First-principles data

compound	system	theory	remark	result
amorphous SiO2 with 4.1 F per nm²	ligand transfer F* + Al(C2H5)3 → C2H5* + AlF(C2H5)2, which hands C2H5 to a top Si atom (originally bonded to 3 O and 1 F), 1.45 nm² cell	r2SCAN+rVV10	one patch of a glass that a learned potential made; the surface is metastable, as it has a lower form	zero-point correction to the activation barrier (from the adsorbed state) 0.01 eV; zero-point correction to the transition-state energy (relative to the separated reactants) 0.03 eV; zero-point correction to the adsorption energy before reaction 0.03 eV; zero-point correction to the reaction energy (from the separated reactants to the separated products) 0.03 eV
Ge(100)-(2×1):Cl with one Cl per dimer atom	etch step (*Ge)2(*GeCl)GeCl + H2O(g) → (*Ge)2GeCl(OH) + *GeHCl (H2O breaking the Ge-Ge dimer bond), 1.28 nm² surface cell	r2SCAN+rVV10	-	zero-point correction to the activation barrier (from the adsorbed state) -0.13 eV